Calculated properties

Compound, Symmetry, Method, Result
Na2SiAs2, "Ibam, orthorhombic", r2SCAN, average volume per atom 23.9 Å^3/atom
CaLaCoNbO6, "Pc, monoclinic", r2SCAN+U, electron effective mass along b 3.9 m0; conduction-band effective mass at 19° from the normal to the (001) plane 26 m0; electron effective mass along a direction 19° from [100] 30 m0